Computed values

We ran r2SCAN on monoclinic Ti4Hg3SrO12 (C2/m) and found that its net moment is 0.00 μB/atom.